When an O-for-F substitution (OF) in tetragonal CrSrF4 (I4/mcm) (1 in 16) is calculated with PBEsol, the calculated largest E_g near the Fermi energy is 0.684 eV and the calculated energy of the lowest unoccupied state relative to the highest occupied state is 0.684 eV.

When Hf2NbSb (P4/mmm) is calculated with PBEsol+DMFT, the maximum dynamically screened moment of a d shell in the paramagnetic state is 0.098 μB and the maximum short-time (τ = 0) d-shell moment is 1.699 μB.

When neutral W on the Pt site (WPt) in orthorhombic PtCoW (Imm2) (27-atom cell, from the pure elements) is calculated with LDA (remark: doubtful: it includes the strain energy of another functional's geometry), the formation energy E_f is 1.15 eV.

When the neutral In vacancy (VIn) in cubic In2MgSe4 (Fd-3m) (28-atom cell, from the pure elements) is calculated with PET-MAD-S 1.6+D3(BJ) (machine-learned potential), the formation energy E_f is 4.91 eV.